Calculated properties

PBE gives MnBC (P-6m2) a magnetization M of 1.2 Bohr magnetons per atom.